## clean (010)-oriented NiSi surface (Pnma convention, b shorter than a and c), C atom (bonded to 2 H, N and C; C-N 1.47 Å, C-C 1.52 Å; one of 2 alike) of intact adsorbed SiH2(NEt2)2, adsorbed at a surface density of 0.44 × 10¹⁴ per cm²
r²SCAN+rVV10 results
remark: the thin slab distorts; the surface is metastable, as it has a lower form
smallest bond length d(C–H): 1.09 Å
max. C-H bond distance: 1.10 Å
height z (z = 0 at the top heavy atom of the adsorbate-free surface): 4.2 Å

## surface-hydroxylated m-HfO2(-111) (2.3 OH_t and 2.3 OH_br per nm²), C atom (bonded to 3 H and N) of intact adsorbed HNEtMe, adsorbed at a surface density of 0.76 × 10¹⁴ per cm²
r²SCAN+rVV10 results
smallest bond length d(C–H): 1.09 Å
max. C-H bond distance: 1.10 Å
C–N bond length: 1.47 Å
height z (z = 0 at the top heavy atom of the adsorbate-free surface): 1.3 Å